[r²SCAN on r²SCAN+rVV10 geometries] Cu(100) (clean surface), surface Cu atom (bonded to H and 8 Cu; level with the adsorbate-free surface's top heavy atom; one of 4 alike) beside reacted trisilylamine (split into H8NSi3 (on Cu) and H (on Cu)), adsorption density 0.99 nm⁻² (remark: other products may be lower): ground-state Bader charge of Cu = 0.05 e, Bader charge on core-ionised Cu, counting the hole's positive charge = 0.52 e, range (max − min) of Cu 2p3/2 shifts over like atoms in the initial-state approximation = 0.20 eV
[r²SCAN] IrAl (Pm-3m), Cu migration by the vacancy mechanism, on Al's site, paired with a vacancy of Al: Q_Bader(Cu), lowest-energy state = 0.29 e, magnetic moment of Cu in the lowest-energy state = 0 μB, defect-induced volume change upon relaxation, lowest-energy state = -8.7 Å³, shortest Cu-Ir distance in the lowest-energy state = 2.61 Å, shortest Cu-Al distance in the lowest-energy state = 2.93 Å
[r²SCAN] cubic rhodium aluminide (Pm-3m), copper diffusion by exchange with a vacancy, occupying the Rh lattice site, associated with a missing Rh atom: net Bader charge of the Cu atom in the transition state = -0.98 e, Cu magnetic moment at the saddle point = 0 μB, V_rel (saddle point) = 2.3 Å³, d_min(Cu-Al) at the TS = 2.55 Å, d_min(Cu-Rh) at the TS = 2.92 Å